At the r2SCAN level, Cu3SiO3 in P1 shows a density of 4.91 g/cm³, an energy above competing phases of 89 meV/atom, a cohesive energy of 4.98 eV/atom and a states at Fermi level of 0.12 per eV per atom.